VPt3S4Se4, point defect In_Pt (next to 3 S and 3 Se) in a sheet, 1/9 substitution | r2SCAN+rVV10 | ΔE_sub -0.11 eV
orthorhombic MnNiGe(001) in Pnma, no. 62, 7.0 Å thick film | r²SCAN | D(E) averaged from about 0.2 eV below to about 0.2 eV above E_F 0.652 states/eV per atom | near-E_F spin polarization -29.01 % | maximum site-projected spin moment 4.091 μ_B